AuCuIn₄ intermetallic (space group P4/mmm, no. 123), Au_Cu⁰ center, 24-atom supercell, elemental reference states; HSE (remark: doubtful: it includes the strain energy of another functional's geometry); defect formation enthalpy ΔHf -0.58 eV